Formula & System & Theory & Remark & ¹⁷O C_Q [MHz] \\
\hline
amorphous oxide with a metal composition of In:Ga:Zn = 10:1:1 & O atom (bonded to 3 In and 1 Ga; 2.83 Å from the defect) (the lower in coupling of 2 such) at an O vacancy holding one H (charge +1; as H on metal; the missing O was bonded to 4 In; nearest metals In at 2.0 Å, In at 2.3 Å, In at 2.6 Å, In at 2.7 Å and Ga at 3.4 Å) & LAK on r²SCAN geometries & such values missed their lab check; a learned potential made the glass & -2.84 \\